First-principles data

Compound & Symmetry & System & observed & Theory & Result \\
\hline
BiInO4 & Cmmm & - & - & HSE06+D3 & computed energy band gap 1.10 eV \\
potassium bicarbonate & P2₁/c & - & - & r2SCAN+rVV10 & shear modulus of elasticity 12 GPa; Young modulus 31 GPa \\
LaMg6Zn4 & P-6m2 & (0001) surface, slab: large & - & RPBE & RPBE ΔE_ads(*Cl) -2.11 eV; RPBE adsorption energy of OH -1.83 eV; ΔE(*Cl) − ΔE(*OH) (GGA-RPBE) -0.277 eV \\
Ba₂CaSeO₆ & Fm-3m & - & - & DFT-r2SCAN & ρ 5.90 g/cm^3; formation energy with respect to competing phases -64 meV/atom; cohesive energy Ec 4.94 eV atom⁻¹ \\
HfTi₂P & P4₂/n & (110) surface plane & - & DFT-r2SCAN & adsorption energy of intact NH₃ (r²SCAN) -1.09 eV \\
TiAl3-type HfGa₃ & - & - & - & DFT-r2SCAN & shear modulus of elasticity 83 GPa; Young modulus 200 GPa \\
TlC₄N₄H₂ & C2/c & - & - & DFT-r2SCAN & E_form 0.15 eV atom⁻¹ \\
RbCuPtSe₅ & P2₁/m & - & - & DFT-HSE06 & computed energy band gap 1.93 eV \\
CuSCN & P63mc & - & CuSCN (phase not stated): density = 2.846 g/cm³ & DFT-r2SCAN & ρ 2.98 g/cm^3; formation energy with respect to competing phases 286 meV/atom; cohesive energy Ec 4.68 eV atom⁻¹ \\
ordered Ta₀.₀₆₂₅Nb₀.₉₃₇₅B & Cmm2 & - & - & DFT-r2SCAN & incompressibility 275 GPa \\
Cu₂Ga₂TeS₃ & C2 & - & - & DFT-HSE06 & computed lowest direct bandgap 1.80 eV; computed Eg^SOC 1.76 eV \\
ilmenite-type CuVO₃ & R-3 & - & - & r2SCAN+U & shear modulus of elasticity 31 GPa; Young modulus 86 GPa \\